Calculated properties

Crystal; Space group; System; Method; Absolute Seebeck coefficient S(T = 600 K) at doping level N = 1e+18 cm⁻³ [μV K⁻¹]; Absolute Seebeck coefficient S(T = 600 K) at doping level N = 1e+19 cm⁻³ [μV K⁻¹]; Absolute Seebeck coefficient S(T = 600 K) at doping level N = 1e+20 cm⁻³ [μV K⁻¹]
SrBr₂·H₂O; Pnma; electrons; HSE06 + SOC; -434; -241; -87